First-principles data

Calculations on tetragonal Li2GeTcO5 [P4/nmm] with r²SCAN+rVV10 yield a total magnetic moment per atom of 0.00 μB/atom.
With r²SCAN, we obtain for TlFeO2 [Ima2] a total magnetic moment per atom of 0.00 μB/atom.
Calculations on orthorhombic CrRbCl3 [Imma] with r²SCAN+U+rVV10 yield a total magnetic moment per atom of 0.00 μB/atom.
With HSEsol, we obtain for monoclinic Th3BiSe4I [Pm] a total magnetic moment per atom of 0.00 μB/atom.
Calculations on rhombohedral AuPt [R3m] with r²SCAN yield a total magnetic moment per atom of 0.06 μB/atom.
With r²SCANh, we obtain for Lu5Ta2Nb3O20 [C2/c] a total magnetic moment per atom of 0.00 μB/atom.
With r²SCAN, we obtain for hexagonal AgTcKH9 [P-6m2] a total magnetic moment per atom of 0.00 μB/atom.
With r²SCAN, we obtain for tetragonal CrSrP [P4/nmm] a total magnetic moment per atom of 0.00 μB/atom.
Calculations on hexagonal Ni8Sr8O23 [P63/mmc] with r²SCAN+U yield a total magnetic moment per atom of 0.00 μB/atom.
Calculations on YAu2 [Fd-3m] with PBE yield a total magnetic moment per atom of 0.00 μB/atom.
Calculations on orthorhombic Co2Fe5P [Cmcm] with r²SCAN yield a total magnetic moment per atom of 2.10 μB/atom.
Calculations on cubic TaLi3Se4 [P-43m] with r²SCAN+rVV10 yield a total magnetic moment per atom of 0.00 μB/atom.
Calculations on orthorhombic TaNaO3 [Cmcm] with HSE06 yield a total magnetic moment per atom of 0.00 μB/atom.
With r²SCAN, we obtain for Fe6Ge2P [P-62m] a total magnetic moment per atom of 1.41 μB/atom.
With r²SCAN, we obtain for tetragonal Be5Fe7Si7 [I4mm] a total magnetic moment per atom of 0.01 μB/atom.
Calculations on monoclinic CrBiSiO5 [C2/c] with PBEsol yield a total magnetic moment per atom of 0.00 μB/atom.